When the protolytic elimination of HCl from WCl5I + HI to form WCl4I2 in the gas phase is calculated with ωB97X-D3(BJ), the d(W-Cl) for the reacting bond of reactant 1 is 2.29 Å, the W-Cl Mayer BO (reacting bond, reactant 1) is 1.14, the Hirshfeld charge of W in the first reactant is 0.53 e, the reacting H-I bond distance in reactant 2 is 1.61 Å and the H–I Mayer bond order in the second reactant (reacting bond) is 0.99.
When the TS of the protolysis WO2Cl2(g) + PH3(g) → WO2(PH2)Cl(g) + HCl(g) (singlet pathway) is calculated with ωB97X-D3(BJ), the breaking tungsten–chlorine bond distance is 2.66 Å, the Mayer bond order for the W-Cl bond being cleaved is 0.44, the breaking hydrogen–phosphorus bond distance is 1.78 Å, the Mayer bond order for the H-P bond being cleaved is 0.38, the interatomic distance R(W-P) of the incipient bond is 2.53 Å and the Mayer bond order of the developing tungsten–phosphorus bond is 0.82.